DFT results

Task: estimate the r2SCAN with HSE06 band edges result for the point defect O_N in spinel germanium nitride (in equilibrium with the phases into which the crystal would decompose) (remark: further charges may be stable).
Answer: formation energy with the Fermi level at midgap 0.26 eV

Q: What does r2SCAN with HSE06 band edges give for Sr vacancy in tetragonal SrHfO3 (I4/mcm) (in the growth that favours it most) (remark: The perfect crystal gains by a distortion that a defect or a carrier set off in another calculation, so it is probably unstable at 0 K, and these numbers are for the undistorted form)?
A: The formation energy with the Fermi level at midgap is -0.28 eV.